First-principles data

compound  case  method  nuclear quadrupole coupling constant (NQCC) of gallium-69 [MHz]  nuclear quadrupole coupling asymmetry η  integrated spin magnetization in the atom's Voronoi volume [electrons]  spin-up minus spin-down s occupation in the atom's PAW sphere [electrons]  integrated p spin density inside the atomic PAW sphere [electrons]  N_d↑ − N_d↓ in the atom's PAW sphere [electrons]
GaN  W_i center, charge +2, spin 1, about Cs symmetry, nucleus: Ga with 4 N at 1.90 to 2.00 Å, 2.84 Å from the atom with the most spin, mean of 2 alike  HSE06  -23.6  0.50  0.015  0.003  -0.002  0.008